Q: What does a mean-field microkinetic model on optB88-vdW//rev-vdW-DF2 (worse than guessing on published processes) give for thermal ALD of Ti5Si3 on Si/Ti-terminated Ti5Si3(0001) from Ti(N(CH3)2)2Cl2, then Si2Cl6, then H2 (doses: 10 Pa for 2 s then 100 Pa for 10 s then 100 Pa for 10 s, with 5 s purges) (remark: this model missed its lab check; growth from the precursor alone may be false; the model has no sink for the precursor's carbon, so any that stays limits growth; some by-products' volatility is assumed; etching, with solid TiC favoured; that may be false, as this functional puts deposition too far uphill)?
A: The net Si growth per cycle (300 °C) is -0.83 atoms/nm² and the net Ti growth per cycle (300 °C) is -1.4 atoms/nm².

Q: What does LAK on r2SCAN geometries give for a Zn atom (bonded to 3 O; to 4 O without the defect; 1.88 Å from the defect) at an O vacancy (charge 0; the missing O was bonded to 2 In, 1 Ga and 1 Zn; nearest metals In at 1.7 Å, Zn at 1.9 Å, Ga at 2.1 Å, In at 2.7 Å and Zn at 3.7 Å) in amorphous multicomponent oxide with In, Ga and Zn cations in a mole ratio of 2:1:3 (remark: such values missed their lab check; a learned potential made the glass)?
A: The quadrupole coupling C_Q of ⁶⁷Zn is 20.9 MHz.

Q: What does r²SCAN give for B diffusion along the (11-23)[1-100] symmetric tilt grain boundary in hcp Ru (remark: this method missed its lab check)?
A: The activation energy including any defect formation (along [1-100]) is 1.25 eV, the activation energy including any defect formation (along [11-2-2]) is 1.56 eV, the activation energy in the easiest direction minus the bulk's is -0.51 eV and the activation energy in the easiest direction minus the bulk's, plus the segregation energy is -2.59 eV.

Task: estimate the harmonic transition-state theory on rev-vdW-DF2 result for the step CH₃CH(CH₃)NC(CH₃)NC(CH₃)CH₃* → CH₃CH(CH₃)NC(CH₃)N* + CH₃CCH₃* on the θ phase of CuAl₂, (101) facet, Al/Cu-terminated (remark: this method missed its lab check on barriers).
Answer: log10 of the forward rate constant in s⁻¹ (200 °C) 4.4, log10 of the forward rate constant in s⁻¹ (300 °C) 6.1, log10 of the forward rate constant in s⁻¹ (400 °C) 7.3, log10 of the backward rate constant in s⁻¹ (300 °C, per site at unit coverages) 3.5 and log10 of the reaction probability per collision from the gas (300 °C) 0.0

Q: What does r2SCAN molecular dynamics give for one impact of a neutral 25 eV Xe atom on surface obtained by adding 10.2 Cl atoms per nm² to pristine Si(100) with tilted dimers in p(2×2) order (normal incidence, b = 1.55 Å and 1.81 Å to Cl atoms at 0.7 Å and 1.9 Å below the top respectively, Ts = 0 K, depth counted from the highest atom of the host, positive below) (remark: one trajectory, not a mean)?
A: The gain in potential energy (at 1.3 fs) is -0.03 eV, the gain in potential energy (at 11.6 fs) is 0.02 eV, the gain in potential energy (at 22.3 fs) is 0.44 eV, the gain in potential energy (at 33.3 fs) is 2.11 eV, the gain in potential energy (at 44.9 fs) is 4.46 eV and the gain in potential energy (at 57.9 fs) is 4.38 eV.

Task: estimate the ωB97M-V/C-PCM//B3LYP-D4 result for the aqueous oxidation of the Si-As bond of SiH2(OH)-AsH2 (a cluster model of arsenic-doped silicon) by H2O2 with F⁻ (3 further explicit H2O molecules, [etchant] 1 M, preassociated, alternative path, multistep oxidation pathway) (remark: this method missed its lab check).
Answer: Gibbs energy barrier at 25 °C (largest rise from the reactants or any minimum reached first) 74.2 kJ/mol

Task: estimate the PBEsol ΔSCF on r2SCAN+rVV10 geometries result for a C atom (bonded to 3 H and N; one of 2 alike) of intact adsorbed HNMe2 on bare Si0.5Ge0.5(100), with buckled dimers (p(2×2)) (coverage 0.82 per nm²) (remark: not checked against measurements; one random arrangement of the alloy).
Answer: core-level C 1s binding-energy shift (relative to C bonded to 3 H and N in gaseous HNMe2) -0.22 eV

Q: What does LC-ωPBE-D3(BJ)/SMD//B3LYP-D4 give for Al–O bond cleavage in AlCl₂(H₂O)-OAl(OH)₂(H₂O) (a cluster model of Al₂O₃) by H₃PO₄ in aqueous solution (1 M etchant, 3 more waters treated explicitly, bond from the metal to the incoming group forms first) (remark: this method missed its lab check; includes the metal's uptake of water; the metal may hold too few waters; forms with a further bridge, which can be much lower, were left out)?
A: The Gibbs energy of the reactant complex relative to the separated reactants (25 °C) is -42.3 kJ/mol, the Gibbs energy of the first transition state relative to the separated reactants (Al-O forms, 25 °C) is -19.0 kJ/mol, the Gibbs energy of the intermediate relative to the separated reactants (with the bond whole and a new group other than water on the metal, 25 °C) is -51.9 kJ/mol, the Gibbs energy of the second transition state relative to the separated reactants (Al-O breaks, 25 °C) is -19.1 kJ/mol and the Gibbs energy of the product complex relative to the separated reactants (25 °C) is -48.6 kJ/mol.

Task: estimate the rev-vdW-DF2 result for the reaction Ir(MeCp)(chd)* → Ir(cyclo[CH2CHCHCHCHCH])(MeCp)* + H* on Ir(211) precovered with 1.6 (MeCp) per nm² (1.82 nm² cell, chd: 1,3-cyclohexadiene) (remark: this method missed its lab check on clean surfaces' barriers; an adsorbate's ring lies on the surface, and has nearly left its metal).
Answer: activation barrier from the adsorbed reactant 0.89 eV

Task: estimate the r2SCAN+rVV10 result for a free-standing (-111) film of 6 cation layers cut from monoclinic (P21/c) Hf0.5Zr0.5O2 (Hf and Zr in alternate planes, bare, doped with 1 Ta for Hf and 1 N for O per 44 Å² cell, dopants in the outermost cation layer) (remark: not checked against measurements; the k-mesh can miss a band edge).
Answer: ionisation energy (face near the dopants) 6.56 eV, ionisation energy (far face) 6.84 eV, electron affinity (face near the dopants) 2.74 eV, electron affinity (far face) 3.02 eV and calculated band gap (counting any surface states) 3.82 eV

Task: estimate the BEEF-vdW on rev-vdW-DF2 geometries result for an ordered monolayer of the thiol C12H10S (R-SH → RS* + ½ H2, R = biphenyl-4-yl) on bare Al(111) (4.15 molecules per nm², 2 per cell) (remark: not checked against measurements).
Answer: work function of the uncoated surface 4.27 eV

Task: estimate the optB88-vdW//rev-vdW-DF2 result for chd* → cyclo[CH₂CHCHCHCHCH]* + H* on Mo(110) with 8.0 Cl nm⁻² preadsorbed (1.12 nm² cell, chd: 1,3-cyclohexadiene) (remark: the same calculation in rev-vdW-DF2 missed its lab check on clean surfaces' barriers; the barrier may be too low, as DFT didn't follow the whole path).
Answer: activation barrier from the adsorbed reactant 1.27 eV and energy of the transition state relative to the gas-phase reactant 0.74 eV

Q: What does HSE06 on r2SCAN geometries give for an O atom (bonded to 3 In; 2.90 Å from the defect) at an O vacancy with one H 2.7 Å away (charge -1; as H on metal; the missing O was bonded to 3 In; the metals nearest to the vacant site are Ga at 1.6 Å, In at 2.1 Å, In at 2.1 Å, In at 2.2 Å and In at 3.9 Å) in amorphous In-Ga-Zn oxide (In:Ga:Zn = 10:1:1) (remark: such values missed their lab check; a learned potential made the glass; it may ionize in a larger cell; metals trap two of the electrons, and in HSE06 such forms are almost never as stable as charge +1)?
A: The quadrupole coupling C_Q of ¹⁷O is 4.60 MHz.

Q: What does ωB97M-V/C-PCM//B3LYP-D4 with no outer waters give for aqueous [TaO(OH)₄(H₂O)]⁻ + C₄H₆O₅ ⇌ [Ta(C₄H₃O₅)(OH)₃]⁻ + 3 H₂O (ligand, in any protonation state: L-malate) (remark: not checked against measurements, and ωB97M-V/SMD's mean absolute error on binding constants is 9.3 log units)?
A: The log10 of the equilibrium constant at 25 °C is 19.9.

Q: What does RPBE give for diffusion of the pair of substitutional Si and a vacancy on Ta sites along the (0001) twin boundary in WC-type TaN (remark: not checked against measurements)?
A: The migration barrier (along [11-20]) is 3.32 eV and the migration barrier (along [-1100]) is 3.32 eV.

Q: What does r2SCAN+rVV10 give for an isolated Re adatom on clean β-Mo₂N(001) (without surface reaction) (remark: this method missed its lab check; rests on an intact structure that is metastable against reacting with the surface; the slab's magnetism may be an artefact)?
A: The binding energy against the free atom (positive if bound) is 5.12 eV.